Calculated properties

When gaseous MoCl4(NEt2)⁻ (anion of: tetrachloro(diethylamido)molybdenum) is calculated with ωB97M-V//ωB97X-D3(BJ), the spin multiplicity of the ground state is 3.

We ran r2SCAN+rVV10 on the reaction SiH3CH3(g) → SiH3* + CH3* (dissociative adsorption) at the two atoms of one dimer (bare Si and bare Si) on (2×1)-reconstructed Si(001) slab with the remaining surface sites capped by Cl atoms (simulation cell of area 2.36 nm²) (remark: this method missed its lab check on barriers; a higher saddle may lie on the way) and found that its activation energy E_a measured from the adsorbed state is 1.24 eV, its TS energy relative to isolated reactants is 0.51 eV and its E_a,rev is 3.05 eV.

We ran ωB97X-D3(BJ) on gaseous Si(OH)(OtBu)2⁺ (singlet, cation of: bis(tert-butoxo)(hydroxo)silicon) and found that its stockholder (Hirshfeld) charge on Si is 0.79 e, its Hirshfeld partial charge of the OH fragment is -0.01 e and its Hirshfeld charge on each tert-butoxo ligand is 0.11 e.

We ran r²SCAN on an added boron atom in amorphous MoN (in one cell, at the most stable site, with nearby atoms N 1.46, N 1.50, Mo 2.30, Mo 2.41, Mo 2.48, Mo 2.51, Mo 2.56, Mo 2.61 Å away, without zero-point energy) (remark: not checked against measurements; a learned potential made the glass) and found that its solution energy at the most stable site (per atom, from α-rhombohedral B) is -1.15 eV.

We ran transition-state theory on r2SCAN-D4//PBE0-D3(BJ) on the gas-phase reaction Pb(OiPr)2 → PbH(OiPr) + Me2CO (remark: not checked against measurements; the saddle lies below the separated products) and found that its log10 of the HPL rate constant k∞ in s⁻¹ at 200 °C is 3.3, its log10 of the HPL rate constant k∞ in s⁻¹ at 300 °C is 5.1 and its log10 of the HPL rate constant k∞ in s⁻¹ at 400 °C is 6.4.

We ran r2SCAN + Boltzmann transport with a constant mean free path on Cu4 Si4 Y3 (space group #71) (crystal structure from r²SCAN, cell edges a, b, c in order of increasing length) (remark: this method missed its lab check; so anisotropic that a polycrystal's value can lie far from the mean) and found that its low-field ordinary Hall constant at 295 K for a field applied along the a direction (positive if hole-like) is 4.46 ×10⁻¹⁰ m³/C, its ordinary low-field Hall coefficient R_H for B ∥ b at 295 K (negative for electrons) is 7.30 ×10⁻¹⁰ m³/C, its normal Hall coefficient at 295 K in a weak magnetic field parallel to c (negative for n-type conduction) is 12.5 ×10⁻¹⁰ m³/C and its ordinary Hall coefficient R_0 in the weak-field limit at 295 K, averaged over directions (negative for electron-like carriers) is 8.07 ×10⁻¹⁰ m³/C.

When gaseous Si2H5(NiPr2) (name: (diisopropylamino)disilane) is calculated with PBE0-D3(BJ)//ωB97X-D3(BJ), the first vertical ionization energy is 7.58 eV and the adiabatic ionisation potential (AIP) is 7.31 eV.

We ran harmonic transition-state theory on rev-vdW-DF2 on *BH3 → *BH2 + *H on Ru(0001) predosed with chlorine to 5.9 atoms nm⁻² (A = 1.02 nm²) (remark: this method missed its lab check on clean surfaces' barriers; any barrier to entering the layer is left out) and found that its log10 of the reactive sticking coefficient at 300 °C, neglecting site blocking by the layer is 0.0.